crystal, symmetry, case, lab value, method, remark, result
Ir3Si2Al, P4/mmm, -, -, HSE06, -, calculated bandgap energy 0.00 eV
Ga2BP3, P3m1, -, -, PET-OMat-S (machine-learned potential), without LO-TO splitting, highest phonon wavenumber at q = 0 (without LO–TO splitting) 710 cm^-1
NiAl, "Pmmn, no. 59", -, -, HSE06, -, average DOS within approximately ±0.2 eV of the Fermi level 0.379 states/eV per atom; Fermi-surface average of v_F 6.699 10⁵ m/s
Hf2SiGeO8, "C222, no. 21", -, -, r2SCAN, -, electron band mass 0.60 m₀
lonsdaleite (C), -, -, "C (diamond, Fd-3m): bulk modulus 443 GPa", PET-OMAD-S (machine-learned potential), -, bulk modulus B_0 429 GPa
Ga3AlP3Sb, "R3m, no. 160", -, -, r2SCAN, doubtful: the gap is so narrow that the bands may be inverted, m_h* (harmonic average over directions) 0.253 m₀
Hg2SnSiAs4, "I-4, no. 82", "(001) biaxial strain, ε = +1%", -, r2SCAN+rVV10, -, calculated bandgap energy 0.00 eV
BaSr3SbBr5, Imm2, "-2.4% biaxial strain in the (010) plane, other dimensions held", -, BEEF-vdW, -, energy difference ΔE with respect to the unstrained lattice 8.000 meV/atom; mean in-plane normal stress in the tension-positive convention -1.399 GPa
Sr4As2HBr, "R-3m, no. 166", -, -, HSE06, -, calculated bandgap energy 2.17 eV
Ba2Ge3Si, "P-6m2, no. 187", -, -, HISS+SOC, -, average DOS within approximately ±0.2 eV of the Fermi level 0.472 states/eV per atom
NaRa2O6Br, "Fm-3m, no. 225", -, -, LDA, -, double refraction (n_e − n_o) 0.000
CsRbH2Br4, "I422, no. 97", -, -, WC, -, single-crystal elastic constant C33 15.90 GPa; single-crystal elastic constant C44 5.14 GPa; Hill-averaged Poisson ratio 0.286; longitudinal wave velocity of the polycrystalline aggregate 2.323 km/s; transverse acoustic velocity v_T in polycrystalline form 1.271 km/s; Debye characteristic temperature from elastic data 132.4 K